Calculated properties

rhombohedral Na2Zn(CO3)2 (R-3m, rhombohedral); r²SCAN; volumetric mass density 3.29 g cm⁻³; signed distance to the hull of all other phases (positive above) 31 meV per atom; atomisation energy per atom 4.97 eV/atom
tetragonal Pt2Si (I4/mmm, tetragonal); r²SCAN; signed spin polarisation of the current (majority +, minority −) 0.0 %; smallest principal plasma frequency 6.21 eV; largest principal plasma frequency 9.22 eV; resistivity–MFP product 10.9 10⁻¹⁶ Ω m²; minimum ρλ over the transport axes 6.4 10⁻¹⁶ Ω m²; ρ × λ (worst-case axis) 16.9 10⁻¹⁶ Ω m²
cubic KTaF6 (Fm-3m, cubic); PBEsol; mean atomic volume 23.6 Å³ per atom
trigonal Li2SiF6 (P321, trigonal); r2SCAN+rVV10; net magnetization 0.00 μ_B/atom